Computed values

[hybrid DFT (HSE06)] (010) Ag2GeSSe2 surface (#36), 10.7 Å slab: calculated minimum vertical band gap = 1.770 eV